Calculated properties

With r²SCAN+rVV10, we obtain for the short-circuited Ru(0001)/Pca2_1-ZrO₂(111)/Ru(0001) heterostructure (6 cation planes thick, hcp Ru strained to fit the film, abrupt single-domain model, polarization counted from cubic fluorite, with 1/2 O added and 1/2 H added for each outermost cation at its top interface, polarized away from the top interface) (remark: the same calculation in HSE06 missed its lab check) an electron injection barrier at the electrode from which the polarization points away of 1.98 eV, a Schottky barrier for electrons ΦBn (P toward the contact) of 1.91 eV, a depth of the valence-band maximum below the electrode Fermi level (P away from the interface) of 2.40 eV and a p-type SBH (polarization into the interface) of 2.48 eV.